Formula	Space group	Method	DOS within ~0.2 eV of EF [states/eV per atom]
AuZnIn2	P63/mmc	HSE	0.309